Computed values

La5GeS4 (I4/m) by r2SCAN+rVV10 → volumetric mass density 5.64 g cm⁻³, energy relative to competing phases 1 meV per atom, cohesive energy (E_coh) 5.96 eV atom⁻¹, total DOS at the Fermi energy 0.44 per eV per atom